Computed values

Formula	Symmetry	Method	Remark	Result
Al$_2$Cu$_2$Te$_3$Se	C2	DFT (LDA)	-	hole mass (harmonic mean over directions) 0.249 m_e
AsNaOSr2	P4/mmm, no. 123	DFT-PBEsol	-	hole mass (harmonic mean over directions) 0.171 m_e; shear modulus (Hill average) 40.78 GPa; Young's modulus (Hill average) 97.53 GPa; elastic constant C11 118.6 GPa; elastic constant C12 29.94 GPa
CdNa$_2$O$_2$	I4/mmm	DFT-r2SCAN	doubtful	hole mass (harmonic mean over directions) 1.825 m_e
CaCs$_2$I$_4$	I4/mmm	DFT-r2SCAN	-	hole mass (harmonic mean over directions) 1.824 m_e
Cs$_2$SCl$_6$	Fm$\bar{3}$m	WC	-	hole mass (harmonic mean over directions) 2.528 m_e; shear modulus (Hill average) 6.34 GPa; Young's modulus (Hill average) 15.85 GPa; elastic constant C11 17.49 GPa; elastic constant C12 7.16 GPa
ZrTe2S6	C2/m	rVV10	doubtful	hole mass (harmonic mean over directions) 0.397 m_e
MgSc2GeN4	I-42m	DFT-r2SCAN	-	hole mass (harmonic mean over directions) 3.834 m_e
AlNaS$_2$	C2	mTASK	doubtful	hole mass (harmonic mean over directions) 2.301 m_e
Zn4AsPN6	Cm	vdW-DF-cx	-	hole mass (harmonic mean over directions) 0.854 m_e
AlPSiSe	P3m1	DFT (LDA)	-	hole mass (harmonic mean over directions) 0.406 m_e
AlInPSb	P222$_1$	TASK	-	hole mass (harmonic mean over directions) 0.219 m_e
K2YbCl4	I4/mmm	DFT-HSE06	doubtful	hole mass (harmonic mean over directions) 9.290 m_e
AlInCu$_2$Se$_2$S$_2$	P1	r2SCAN+D3(BJ)-ATM	-	hole mass (harmonic mean over directions) 0.504 m_e; energy of mixing from Cu2InAlS4 and Cu2InAlSe4 in the I-4 structure 3.051 meV/atom
MgCd$_2$STe$_2$	P3m1	DFT-PBEsol	-	hole mass (harmonic mean over directions) 0.227 m_e; shear modulus (Hill average) 13.52 GPa; Young's modulus (Hill average) 36.76 GPa; elastic constant C11 65.47 GPa; elastic constant C12 32.88 GPa
Be2SiGeP3Sb	P1	DFT-PBEsol	doubtful: the gap is so narrow that the bands may be inverted	hole mass (harmonic mean over directions) 0.227 m_e
NbTa$_2$K$_3$O$_9$	P$\bar{3}$m1	DFT-PBEsol	doubtful	hole mass (harmonic mean over directions) 1.454 m_e
Pb$_4$Te$_2$BrCl$_3$	Cm	rVV10	-	hole mass (harmonic mean over directions) 0.872 m_e; shear modulus (Hill average) 11.44 GPa; Young's modulus (Hill average) 29.71 GPa; highest zone-centre vibration of the computed cell 163.5 cm⁻¹; energy of mixing from Pb2TeBr2 and Pb2TeCl2 in the R-3m structure 1.543 meV/atom; Poisson's ratio (Hill average) 0.298
Cd4Mg2Se3STe2	C2	PBEsol+D3(BJ)	-	hole mass (harmonic mean over directions) 0.245 m_e
GaHg$_2$CsSe$_4$	I222	DFT-r2SCAN	-	hole mass (harmonic mean over directions) 1.523 m_e
ZnCd$_2$MgSO$_3$	Pm	DFT-PBEsol	-	hole mass (harmonic mean over directions) 0.354 m_e; shear modulus (Hill average) 24.38 GPa; Young's modulus (Hill average) 67.54 GPa; highest zone-centre vibration of the computed cell 519.0 cm⁻¹; energy of mixing from MgCd2ZnO4 and MgCd2ZnS4 in the Pm structure -8.682 meV/atom; Poisson's ratio (Hill average) 0.385
cadmium metaniobate	C2/m	WC	-	hole mass (harmonic mean over directions) 1.216 m_e
BaCaAuAs	F-43m	mTASK	-	hole mass (harmonic mean over directions) 0.264 m_e
SnCd$_2$GeP$_4$	I$\bar{4}$	r2SCAN+rVV10	-	hole mass (harmonic mean over directions) 0.190 m_e
TiGe$_2$C$_3$	P6$_3$mc	DFT-r2SCAN	-	hole mass (harmonic mean over directions) 0.533 m_e